DFT results

Compound & Space group & System & Functional & Remark & Configurational energy relative to the ordered Cm structure containing 56% unlike pairs [meV per atom] \\
\hline
monoclinic Sn2SiSe3S & Cm & Cm ordered phase, 33% dissimilar pairs & LDA & doubtful: it includes the strain energy of another functional's geometry & -7.255 \\